First-principles data

MACE-MPA-0+D3(BJ) (machine-learned potential) gives tetragonal ordered ZnTe0.5S0.5 (P-4m2, No. 115) a ΔE_mix vs. F-43m ZnTe and F-43m ZnS of 64.24 meV/atom.
PBE gives cubic ordered ZnTe0.25S0.75 (P-43m, No. 215) a ΔE_mix vs. F-43m ZnTe and F-43m ZnS of 52.05 meV/atom.